DFT results

## manganese tetraboride in Pnnm
DFT-r2SCAN results
remark: doubtful: two programs disagree under PBEsol
extinction coefficient at 589 nm: 1.437

## Al₇N₂P₅ in I4̄m2
DFT-r2SCAN results
remark: doubtful
extinction coefficient at 589 nm: 0.083

## Hf₆AlGa in P6̄m2
DFT-PBEsol results
remark: doubtful: two programs disagree under PBEsol
extinction coefficient at 589 nm: 3.196

## In₃Ga₅As₇Sb in Pm
DFT-PBEsol results
remark: doubtful
extinction coefficient at 589 nm: 1.503

## W₃MoO₁₂ in I4mm, uniaxial strain ε = -1.2% along [100]
DFT-r2SCAN results
remark: doubtful
extinction coefficient at 589 nm: 0.447

## tantalum phosphide in I4₁md, (100) biaxial strain, ε = -1.5%
DFT-PBEsol results
remark: doubtful: two programs disagree under PBEsol
extinction coefficient at 589 nm: 2.639

## HgSe in I-43m
DFT-PBEsol results
remark: doubtful: two programs disagree under PBEsol
extinction coefficient at 589 nm: 0.984

## In₄Al₂Sb₃As₃ in P4̄m2, (001) biaxial strain, ε = +1.2%
DFT-HSE06 results
remark: doubtful
extinction coefficient at 589 nm: 0.763